Computed values

Li4TiTcO6 (space group C2/m) was studied in r²SCAN, where its crystal density equals 4.27 g/cm³ and its cohesive energy equals 5.28 eV/atom.

Within PBE, LaBiSe3 (space group R3m) is found to have a crystal density of 5.80 g/cm³, an energy above the lowest-energy combination of other phases of 82 meV atom⁻¹ and a cohesive energy of 4.06 eV/atom.

Within r²SCAN, KIn2NbS4 (space group I-42m) is found to have a crystal density of 3.64 g/cm³ and an energy above the lowest-energy combination of other phases of 180 meV atom⁻¹.

Within r²SCAN, Na2MnGeS4 (space group I-4) is found to have a crystal density of 2.66 g/cm³, an energy above the lowest-energy combination of other phases of 13 meV atom⁻¹ and a cohesive energy of 3.65 eV/atom.